{"compound": "H_i defect in amorphous In-Ga-Zn oxide, cation ratio In:Ga:Zn = 1:1:4", "system": "avg. over sites", "method": "HISS", "remark": "a learned potential made the glass; not checked against measurements; some of its traps are shallow in r2SCAN, and may ionise in a larger cell", "(+/−) transition level below the conduction band [eV]": -0.27, "+1/-1 defect level depth below the conduction band edge (positive = below E_C), after any hop to a lower-energy site in each charge state [eV]": -0.29}
{"compound": "F on O's site in amorphous In-Ga oxide (In:Ga = 2:1)", "system": "at an O site originally bonded to In at 2.08 Å, In at 2.14 Å, In at 2.15 Å, In at 2.40 Å", "method": "HSE06 hybrid DFT", "remark": "a learned potential made the glass; not checked against measurements; one site in one model", "(+/−) transition level below the conduction band [eV]": -1.51}
{"compound": "interstitial molecular O₂ in low-density amorphous InGaZnO₄ (ρ = 5.24 g/cm³)", "system": "averaged over void-adjacent sites", "method": "HSE06 (relaxed in HSE06)", "remark": "a learned potential made the glass; not checked against measurements, and a related check on crystals missed", "(0/2−) transition level below the conduction band [eV]": 0.38}
{"compound": "Cl on O's site in amorphous In-Ga oxide (In:Ga = 3:1)", "system": "at an O site originally bonded to Ga at 1.84 Å, Ga at 1.98 Å, In at 2.24 Å, In at 2.43 Å", "method": "HISS", "remark": "a learned potential made the glass; not checked against measurements; one site in one model; includes a lasting rearrangement of the glass", "(+/−) transition level below the conduction band [eV]": -0.24}